Task: estimate the PBE0@PBE result for a two-dimensional structure of SnGeBi4Te8 [Cm, No. 8] (1 layer) (remark: doubtful).
Answer: electron affinity 4.47 eV

In experiments on HfO2 (phase not stated), the electron affinity is 2.5 eV.
Task: estimate the PBE0@PBE result for the (100) face of t-HfO2 (7.2 Å film).
Answer: electron affinity 1.22 eV